Simulation summary

Compound	Symmetry	System	Method	Remark	Result
TiNb2WMoTc2	Pnma	-	r²SCAN	-	density ρ 10.60 g/cm^3; energy above the convex hull of competing phases -11 meV per atom; E<sub>coh</sub> per atom 6.59 eV per atom; density of states at the Fermi level 0.32 per eV per atom
orthorhombic Bi<sub>2</sub>Ge<sub>2</sub>S<sub>5</sub>	Pnma, #62	(301)-oriented surface	r²SCAN	-	γ<sub>surf</sub> 0.18 J m-2
Ba6ZrO8	Fm-3m	-	r²SCAN	-	mean atomic volume 20.9 Å^3/atom
Cu2TeSe2	C2	(100) surface	r2SCAN+rVV10	perhaps lowered by a distortion	γ<sub>surf</sub> 0.45 J m-2